Task: estimate the SevenNet-l3i5 (machine-learned potential) result for In$_{6}$AsN$_{5}$ (space group No. 157).
Answer: elastic constant C44 32.67 GPa, Poisson's ratio (Hill average) 0.340, Vickers hardness (empirical estimate) 5.528 GPa, longitudinal speed of sound in a polycrystal 4.833 km/s, transverse speed of sound in a polycrystal 2.379 km/s and elastic Debye temperature 304.4 K

Q: What does PET-OMat-S (machine-learned potential) give for Ga$_{7}$N$_{5}$P$_{2}$ (space group No. 160)?
A: The elastic constant C44 is 63.91 GPa, the Poisson's ratio (Hill average) is 0.256, the Vickers hardness (empirical estimate) is 10.64 GPa, the longitudinal speed of sound in a polycrystal is 6.402 km/s, the transverse speed of sound in a polycrystal is 3.667 km/s and the elastic Debye temperature is 502.8 K.

Q: What does PET-OMat-S (machine-learned potential) give for Fe2CoAlC (space group P4/mmm)?
A: The elastic constant C44 is 108.6 GPa, the Poisson's ratio (Hill average) is 0.243, the longitudinal speed of sound in a polycrystal is 7.543 km/s, the transverse speed of sound in a polycrystal is 4.394 km/s and the elastic Debye temperature is 665.6 K.

Q: What does MACE-MPA-0 (machine-learned potential) give for AgSc$_{2}$CSn (space group No. 123) (using the MgSc$_{2}$CSn cell parameters)?
A: The elastic constant C44 is 61.50 GPa, the Poisson's ratio (Hill average) is 0.235, the longitudinal speed of sound in a polycrystal is 5.589 km/s, the transverse speed of sound in a polycrystal is 3.291 km/s and the elastic Debye temperature is 415.2 K.

Task: estimate the PET-OMat-S (machine-learned potential) result for Mg$_{2}$Ni$_{8}$ZnAu (space group No. 115).
Answer: elastic constant C44 68.20 GPa, Poisson's ratio (Hill average) 0.320, longitudinal speed of sound in a polycrystal 5.146 km/s, transverse speed of sound in a polycrystal 2.650 km/s and elastic Debye temperature 377.6 K

Task: estimate the hybrid DFT (HSE06) result for TaIr$_{3}$Ga$_{2}$ (space group No. 123) (under 5 GPa).
Answer: elastic constant C44 143.1 GPa, Poisson's ratio (Hill average) 0.305, longitudinal speed of sound in a polycrystal 5.197 km/s, transverse speed of sound in a polycrystal 2.751 km/s and elastic Debye temperature 378.8 K

Q: What does PET-OMAD-S (machine-learned potential) give for Ag$_{8}$Si (space group No. 139)?
A: The elastic constant C44 is 44.60 GPa, the Poisson's ratio (Hill average) is 0.373, the longitudinal speed of sound in a polycrystal is 3.955 km/s, the transverse speed of sound in a polycrystal is 1.782 km/s and the elastic Debye temperature is 235.7 K.

Q: What does PET-OMat-S (machine-learned potential) give for NbB$_{3}$ (space group No. 166)?
A: The elastic constant C44 is 83.95 GPa, the Poisson's ratio (Hill average) is 0.299, the longitudinal speed of sound in a polycrystal is 8.452 km/s, the transverse speed of sound in a polycrystal is 4.528 km/s and the elastic Debye temperature is 721.3 K.